Calculated properties

beryllium diphosphide (P21/c); DFT-PBEsol; V/N 16.1 Å3/atom
TiCo3Al5 (Imm2), at the lattice parameters of TiPt3Al5; DFT (r2SCAN); D(E) averaged from about 0.2 eV below to about 0.2 eV above EF 0.820 states/eV per atom
MnRu2As (P4/mmm), parallel spin configuration; rVV10; magnetic moment per atom 0.92 μB/atom
ordered Ga0.2Al0.8As (I-4m2), under uniaxial strain of -1% in the [110] direction; GFN1-xTB (tight binding); V/N 22.1 Å3/atom
Ca2HgO2Cl2 (C2/m); hybrid DFT (HSE06); theoretical electronic band gap 4.89 eV
Cu2In2SnSb (R3m); DFT-PBEsol (remark: without LO-TO splitting); maximum zone-center phonon frequency (no LO-TO splitting) 162 1/cm
C4H3ClN2 (P21/c); PET-MAD-S 1.6+D3(BJ) (machine-learned potential); E_f -0.01 eV atom⁻¹
Nb8Mn (I4/mmm); DFT (r2SCAN); D(E) averaged from about 0.2 eV below to about 0.2 eV above EF 1.144 states/eV per atom